Co4PdNi (Amm2), (010) surface, 3.8 Å film; PBEsol+DMFT; largest lasting moment of a d shell in the paramagnet 1.749 μB; largest instantaneous moment of a d shell 1.936 μB